DFT results

Zn<sub>2</sub>NiO<sub>4</sub> (110) (#74), half a plane of Zn termination above ZnNiO<sub>4</sub>; DFT (r2SCAN); mean of the two principal surface stresses (tension positive) 1.9 N/m
calcium iridate (CaIrO<sub>3</sub>) (#63), (100) surface, CaIrO<sub>3</sub> termination above CaIrO<sub>3</sub>; DFT (r2SCAN); mean of the two principal surface stresses (tension positive) -0.2 N/m
Ba<sub>3</sub>LaB<sub>24</sub> (001) (#123), half a plane of Ba termination above B, 4 B, B, Ba, B, 4 B, B and La; DFT (r2SCAN); mean of the two principal surface stresses (tension positive) 0.9 N/m
SrPtGe (100) (#198), Pt termination above Sr; DFT (r2SCAN); mean of the two principal surface stresses (tension positive) -0.1 N/m
BaP<sub>2</sub> (001) (#14), P termination above Ba and P; r2SCAN+rVV10; mean of the two principal surface stresses (tension positive) 0.8 N/m
Sc<sub>3</sub>Te<sub>4</sub> (20-1) (#12), Te termination above Sc; r2SCAN+rVV10; mean of the two principal surface stresses (tension positive) 0.5 N/m
LaPdIn<sub>2</sub> (021) (#63), La termination above In; DFT (r2SCAN); mean of the two principal surface stresses (tension positive) 1.3 N/m
Y<sub>3</sub>C<sub>4</sub> (100) (#128), Y<sub>3</sub>C<sub>3</sub> termination above 2 C, Y<sub>3</sub>C<sub>3</sub>, Y<sub>3</sub>C<sub>4</sub>, Y<sub>3</sub>C<sub>3</sub>, 2 C, Y<sub>3</sub>C<sub>3</sub>, Y<sub>3</sub>C<sub>3</sub>, 2 C, Y<sub>3</sub>C<sub>3</sub>, Y<sub>3</sub>C<sub>4</sub>, Y<sub>3</sub>C<sub>3</sub>, 2 C, Y<sub>3</sub>C<sub>3</sub> and 2 Y; DFT (r2SCAN); mean of the two principal surface stresses (tension positive) 1.0 N/m